crystal & space group & system & theory & result \\
\hline
cubic Ir2 Si1 & Fm-3m, no. 225 & (1 1 0)-oriented surface, 11.9 Å thick film & DFT (PBEsol) & surface energy σ 2.35 J m⁻² \\
YPd3S4 & Pm-3n & Br substituting for S, 1 in 16 & hybrid DFT (HSE06) & density of states within about 0.4 eV of the Fermi energy 0.249 states/eV per atom \\